Computed values

crystal & space group & theory & result \\
\hline
monoclinic Hg3S2Se & C2/c & PBEsol & formation energy from the elements -0.15 eV per atom \\
cubic titanium fluoride TiF3 & Pm-3m & r2SCAN & density of states N(E) averaged over approximately E_F ± 0.2 eV 0.571 states/eV per atom; mean Fermi velocity ⟨v_F⟩ 2.509 10⁵ m/s; spin polarization around the Fermi energy 100 %; maximum local spin moment 0.794 μB \\